DFT results

Q: What does diffusion Monte Carlo on cohesion (with LDA's fixed nodes, against r2SCAN+rVV10) give for AlPS$_{4}$ [P$\bar{4}$2c, tetragonal]?
A: The ΔE$_{coh}$ (DMC − DFT) is -0.13 eV atom⁻¹.

Q: What does r²SCAN give for Li2BeSi3 [I-42d]?
A: The volume per atom is 14.9 Å^3/atom.

Task: estimate the r²SCAN result for a (0001) slab of Ir$_{2}$Ni$_{3}$BaO$_{12}$ [P$\bar{3}$, trigonal].
Answer: valence band maximum below the vacuum level 6.33 eV

Q: What does r²SCAN give for Zn$_{5}$O$_{4}$ [P$\bar{4}$m2, tetragonal]?
A: The volume per atom is 12.1 Å^3/atom.

Task: estimate the r²SCAN result for Hf$_{2}$Sb [Pnnm, orthorhombic].
Answer: volume per atom 22.3 Å^3/atom

Q: What does r2SCAN+U give for Mn$_{2}$O$_{5}$As [C2/c, monoclinic] (remark: the magnetic order is undecided)?
A: The magnetic moment per atom is 0.00 Bohr magnetons per atom.

Task: estimate the r²SCAN result for Al$_{3}$GaO$_{6}$ [R3, rhombohedral].
Answer: crystallographic density D$_{x}$ 4.67 g/cc, decomposition energy (negative if stable) 10 meV per atom and cohesive energy of the solid 6.06 eV atom⁻¹

Task: estimate the r²SCAN result for GeNb$_{2}$O$_{5}$ [P2$_{1}$/c, monoclinic].
Answer: heat of formation -2.40 eV atom⁻¹

Q: What does r²SCAN give for CrMo$_{2}$V [F$\bar{4}$3m, cubic]?
A: The heat of formation is 0.01 eV atom⁻¹.

Q: What does r2SCAN+rVV10 give for SnHf$_{2}$O$_{6}$ [Pca2$_{1}$, orthorhombic]?
A: The magnetic moment per atom is 0.00 Bohr magnetons per atom.

Task: estimate the r²SCAN result for the (20-23) surface of TaFe2 [P63/mmc].
Answer: E$_{surf}$ 3.00 J/m2

Task: estimate the r2SCAN+rVV10 result for Ba2TeF2 [I4/mmm].
Answer: bulk modulus B 45 GPa